1. zinc-blende InP (F-43m), interstitial P, charge +1, Cs symmetry, atom: the defect's P, with 2 P and 1 In as neighbours: r²SCAN on-site IFC along the stiffest principal axis (rest of the lattice fixed) 12.6 eV/Å², on-site force constant along the intermediate principal axis (all other atoms fixed) 11.7 eV/Å², minimum principal value of the onsite force-constant tensor Φ_ii (all other atoms clamped) 7.62 eV/Å²
2. BaTiO3-based perovskite alloy with 2 Na on the Ba sublattice and 2 Nb on the Ti sublattice per 8 formula units, one quasi-random cell, stress-free, space group Cm, pseudocubic axes a ≤ b ≤ c: DFT-LDA (remark: not checked against measurements) length of lattice vector a 3.930 angstrom, lattice parameter b 3.930 angstrom, unit-cell edge length c 3.979 angstrom, volume per f.u. 61.46 Å^3, mean angle subtended at a shared anion by adjacent octahedral cations 173.8 deg, maximum lattice angle deviation from 90° 0.2 deg
3. Ge(100)-(2×1):H (one H on each dimer atom) with 1.6 H per nm² replaced by Cl, 1.28 nm² cell: HSE06//r²SCAN+rVV10 (remark: r2SCAN+rVV10 missed its lab check on level shifts) VBM of the upper half of the slab vs. vacuum -5.69 eV, lowest empty level of the top half of the slab, measured from vacuum -3.93 eV
4. HfO2(-111) (monoclinic, hydroxylated, 2.3 terminal OH nm⁻² + 2.3 bridging OH nm⁻²), O atom (in C4FeO4; bonded to C, and to Hf of the surface; one of 2 alike) of the adsorbed product of the step Fe(CO)5 → Fe(CO)4* + CO, coverage 0.76 per nm²: r²SCAN+rVV10 (remark: the product may have lower forms) O–C bond length 1.17 angstrom, distance from adsorbate O to the bonded surface Hf atom 2.44 angstrom, height h above the top non-H atom of the adsorbate-free slab 0.8 angstrom
5. reaction Si3H8* → SiH3SiH2* + SiH3* on Si-terminated MnP-type RhSi(011) (axes b < a < c) precovered with 4.4 CH2CHCH2 per nm², 1.58 nm² cell: rev-vdW-DF2 (remark: not checked against measurements; the layer rearranges into a higher form than its reference, and a lower one may exist) reaction energy at infinite separation of the adsorbed species -1.27 eV
6. amorphous indium-zinc oxide (1:2 In:Zn), Zn atom (bonded to 5 O; 3.49 Å from the defect) at interstitial H (charge -1; as H on metal; nearest metals Zn at 1.9 Å, In at 1.9 Å, Zn at 1.9 Å, Zn at 3.2 Å and Zn at 3.2 Å): r²SCAN (remark: not checked against measurements; a learned potential made the glass; usually not the lowest form at this charge; includes a lasting rearrangement of the glass; without the cell's charged background, about 0.2 eV higher per unit of positive charge; with the core hole its sign may differ) initial-state ΔBE(Zn 1s) vs. the Zn mean in the defect-free film 0.38 eV, initial-state ΔBE(Zn 1s) vs. the same atom without the defect 0.07 eV
7. clean (001) surface of Si0.75Ge0.25, 2×1-reconstructed, band of the scissor of PH2 bonded to Si (one mode per cell) at the reacting site after the step PH3(g) → PH2* + H* (at the two atoms of one dimer (bare Si and bare Si)), 2.4 nm² cell: GGA-PBEsol (remark: the product may have lower forms) harmonic frequency ω 1024 1/cm
8. Cl in place of Cu at the metastable CSL interface of Al-terminated θ-CuAl2 (001) and Ta-terminated TaN (0001) in the WC structure type, one solute atom per 1.08 nm², matched at 3:15 surface cells, rotated by 15°, TaN strained by 0.1% and -3.7%: r²SCAN (remark: not checked against measurements; an idealized interface, with no sites tried inside the TaN; the clean interface may be only metastable; may depend strongly on the coverage; the solute relaxes over 1 Å off that site) segregation energy from its most stable form, off the lattice sites beside an empty Cu site, in bulk CuAl2 (negative if bound) (most stable site) -1.89 eV
9. elementary step NH2* → NH* + H* on the Si-terminated (210) surface of HfSi (cell with b < c < a): harmonic transition-state theory on optB88-vdW//rev-vdW-DF2 (remark: the same calculation in rev-vdW-DF2 missed its lab check on barriers) log10 of the forward rate constant in s⁻¹ at 200 °C 3.5, log10 of the forward rate constant in s⁻¹ at 300 °C 5.1, log10 of the forward rate constant in s⁻¹ at 400 °C 6.3, log10 k_b (s⁻¹ per site, unit coverages) at 300 °C -0.2
10. surface reaction Mo(C6H6)(CO)3(ads) → Mo(CO)3(ads) + C6H6(ads) on CO-covered Mo(110) (9.1 CO per nm²), 1.75 nm² cell: optB88-vdW//rev-vdW-DF2 (remark: the same calculation in rev-vdW-DF2 missed its lab check on clean surfaces' barriers; only an estimate, as no saddle converged; the clean surface's value is doubtful) difference in gas-referenced transition-state energy between the covered and clean surfaces (covered − clean) 4.99 eV
11. NH2/H-terminated GaN(10-10) (one NH2 per surface Ga, one H per surface N), reaction N-H* + SiH3(NiPr2) → N-SiH3* + HNiPr2 (first ligand exchange), 0.99 nm² cell: rev-vdW-DF2//r²SCAN+rVV10 (remark: not checked against measurements) pre-reaction adsorption energy (negative = energetically favorable) -0.52 eV, reaction energy after byproduct desorption, relative to the separated reactants -0.12 eV, E(separated products) − E(separated reactants) at the best site found -0.29 eV, E(adsorbed products before desorption) − E(separated reactants) -0.35 eV, ΔE_des (gaseous product) 0.23 eV
12. corundum (Al2O3), cerium at the aluminum position (CeAl), charge +1: r²SCAN + T-matrix (remark: not checked against measurements; the defect's scattering is probably a little low; a charged defect's resonance can depend on the cell's size) lowest resonance frequency in phonon scattering from the phase shifts, including broad resonances 3.0 THz
13. bare monoclinic ZrO2(001) substrate, ordered monolayer of the thiol C6H6S (R-SH → RS* + H*, R = phenyl, H* on a surface anion), 2.48 molecules per nm², 2 per cell: rev-vdW-DF2 (remark: this kind of calculation missed its lab check) film thickness from the topmost atom of the uncoated substrate to the topmost atom of the monolayer, ignoring hydrogen 3.7 angstrom
14. 3R-MoS2, erbium at the molybdenum position (ErMo): G0W0 from r²SCAN + r²SCAN+rVV10 relaxation energies (remark: the carriers may be the host's own; not converged with the cell's size; not checked against measurements; 4f levels left out) (−/2−) charge transition level above the VBM 0.80 eV
15. Ta-doped ZnO (P63mc, 1.39% of Zn sites substituted, 5.9×10²⁰ cm⁻³), periodic array of neutral dopants, at the undoped r2SCAN lattice, site symmetry 3m, no spin-orbit coupling: r²SCAN (remark: the same calculation in HSE06 missed its lab check; another form is close in energy, and other methods may prefer it) increase in the optical gap ΔE_g,opt (undoped host, rigid bands, equal electron density) 0.956 eV, optical mass m_opt of the unperturbed host bands filled to the same electron concentration 0.395 m0, bare plasma energy for the same number of electrons in the rigid bands of the undoped host 1.43 eV
16. beta-Si3N4 (0001) surface, 6.0 NH2/nm² + 6.0 NH/nm², reaction N-SiH(NMe2)2* + NH2 → N-SiH(NH2)(NMe2)* + NMe2 (ligand's substitution by a radical; following N-H* + SiH(NMe2)3 → N-SiH(NMe2)2* + HNMe2; the grafted Si is bonded to one NH of the surface), 1.50 nm² cell: r²SCAN+rVV10 (remark: not checked against measurements; a barrierless path may exist; an electron probably moves on adsorption; the surface has already gained unpaired spins) activation barrier relative to the adsorbed state 0.51 eV